When GeO2 (P3221) is measured, the band gap is 6.6 eV (hexagonal, quartz type). HSE gives alpha-quartz germanium oxide a theoretical band gap of 5.5 eV.
r²SCAN predicts that Cr2Zr2TiO12 [C2/c] has a formation energy of -2.7 eV per atom.
r²SCAN gives the Pt₂Sm₅Sb (103) surface [I4/mcm, no. 140] a surface energy of 1.0 J/m².
r²SCAN predicts that CaRhSn [Pnma] has a density of 6.59 g/cm³, a cohesive energy of 4.35 eV/atom and a states at Fermi level of 0.468 per eV per atom.